LaPtSi2 (Cmcm), (101) surface / DFT-r2SCAN / E_vac − E_F: 3.94 eV